DFT results

* isolated Al adatom at the B-type step (triangular microfacet) on Co(0001): transition-state theory on r²SCAN+rVV10 with RPBE's prefactor (remark: this method missed its lab check on barriers; the prefactor is assumed, and may be tenfold off; only a scale, as the barrier is under 3 kT) interlayer mass-transport rate per path, exchange mechanism, downward, at 250 °C 1.8e+11 s⁻¹, interlayer mass-transport rate per path, exchange mechanism, downward, at 400 °C 3.1e+11 s⁻¹
* isolated Ru adatom at the A step of stepped Ag(111) (square microfacet): transition-state theory on RPBE with r²SCAN+rVV10's prefactor (remark: the same calculation in r2SCAN+rVV10 missed its lab check on barriers; the adatom is metastable, as it's lower once it enters or rearranges the surface; the prefactor is assumed, and may be tenfold off; only a scale, as the barrier is under 3 kT) interlayer mass-transport rate per path, exchange mechanism, downward, at 25 °C 2.8e+11 s⁻¹, interlayer mass-transport rate per path, exchange mechanism, downward, at 100 °C 3.6e+11 s⁻¹, interlayer mass-transport rate per path, exchange mechanism, downward, at 250 °C 4.9e+11 s⁻¹, interlayer mass-transport rate per path, exchange mechanism, downward, at 400 °C 5.8e+11 s⁻¹
* single Cu adatom at an Zn-substituted B-type step of Cu(111), with every second edge atom replaced by Zn: transition-state theory on PBEsol with r²SCAN+rVV10's prefactor (remark: the same calculation in r2SCAN+rVV10 missed its lab check on barriers; the added element's arrangement is assumed; the prefactor is assumed, and may be tenfold off; only a scale, as the barrier is under 3 kT) interlayer mass-transport rate per path, exchange mechanism, downward, at 400 °C 1.9e+11 s⁻¹
* single ruthenium adatom at a close-packed step of W(110): transition-state theory on PBEsol with r²SCAN+rVV10's prefactor (remark: the same calculation in r2SCAN+rVV10 missed its lab check on barriers; the prefactor is assumed, and may be tenfold off) interlayer mass-transport rate per path, exchange mechanism, downward, at 25 °C 6.1e-14 s⁻¹, interlayer mass-transport rate per path, exchange mechanism, downward, at 100 °C 8.1e-09 s⁻¹, interlayer mass-transport rate per path, exchange mechanism, downward, at 250 °C 0.0056 s⁻¹, interlayer mass-transport rate per path, exchange mechanism, downward, at 400 °C 9.8 s⁻¹